Calculated properties

## the reaction HCl* → Cl* + H* on Si-terminated PtSi(011) (axes b < a < c) precovered with 7.6 Pt per nm², 1.58 nm² cell
RPBE//rev-vdW-DF2 results
remark: an adsorbed state may be short-lived; the layer has a lower arrangement that the search missed; the saddle has no imaginary mode on a rigid slab; the reactant is unbound in this method, so this means little
intrinsic activation energy of the surface step, from the adsorbed reactant: 0.06 eV